Simulation summary

rock-salt InTe, neutral native In interstitial (Inᵢ), 32-atom cell by AM05 => near-Fermi-level density of states (DOS, window half-width ≈ 0.4 eV) 0.433 states/eV per atom
rock-salt BaS [Fm3̄m], (110) surface, 11.2 Å film by MACE-MPA-0 (machine-learned potential) => specific surface energy 0.67 J m⁻²
LuLaTe₆ [Amm2] by PBE+D3(BJ) => volume per atom 29.7 A^3/atom
alpha-Mg₃Bi₂, Cu dopant on a Mg site (CuMg) (6-fold site), 1 in 18 by SCAN (remark: doubtful: it includes the strain energy of another functional's geometry) => substitutional energy 2.00 eV